Formula & Space group & Functional & Remark & D(E) averaged from about 0.4 eV below to about 0.4 eV above E$_{F}$ [states/eV per atom] \\
\hline
Sr4In2Zn6Sn3Ge5 & Fmm2 & r2SCAN+rVV10 & doubtful & 0.171 \\